Calculated properties

According to r2SCAN, lead diselenide (I4/mcm) (+1.5% uniaxial strain along [100]) has an energy relative to the unstrained cell of 0.435 meV/atom and a uniaxial stress, positive in tension of 0.347 GPa.

At the r²SCAN+D4 level, ordered Mg$_{0.5}$Cd$_{0.5}$Se (P-4m2) (+0.75% biaxial strain in the (100) plane) shows a mean electronic relative permittivity of 5.208 and a long-wavelength refractive index (mean over directions) of 2.282.